Computed values

La2BiTe in Cmme | PET-OMat-S (machine-learned potential) | bulk modulus 49 GPa
rhombohedral Ba2BiTaO6 | LDA (remark: doubtful) | hole mass (harmonic mean over directions) 0.400 m_e
orthorhombic YSc3In2N6 in No. 38, -3.6% biaxial strain in the (001) plane | PET-OMAD-S (machine-learned potential) | volume 11.8 Å³ per atom
orthorhombic Mg2Cd3InCu2 in No. 21 | PBEsol | bulk modulus 68 GPa
rhombohedral LiIrSi2O6 in No. 146 | PBEsol (remark: without LO-TO splitting) | top optical phonon 779 cm⁻¹
orthorhombic MgNi2O5 in No. 63, spins alternating (110) planes | vdW-DF (remark: doubtful: it includes the strain energy of another functional's geometry) | energy relative to the ferromagnetic start 6.97 meV per Ni atom
orthorhombic Fe8Au in No. 71, spins ferromagnetic | PBEsol | volume 11.9 Å³ per atom
rhombohedral Ge3Si3N8 in No. 146, +3% uniaxial strain along [0001] | PET-MAD-S 1.6 (machine-learned potential) | energy relative to the unstrained cell 12.49 meV/atom | uniaxial stress, positive in tension 12.94 GPa
orthorhombic Ti3V3MoCo in No. 69 | r2SCAN+rVV10 | volume 14.2 Å³ per atom
orthorhombic PbZn3S2Se2 in No. 25 | HSE06 | theoretical smallest direct gap 2.266 eV
YbOCl in R-3m, -2% uniaxial strain along [11-20] | B3LYP (remark: 4f levels left out) | theoretical smallest direct gap 6.965 eV
ZnGeO3 in Cmcm | HSE06 | theoretical band gap 3.55 eV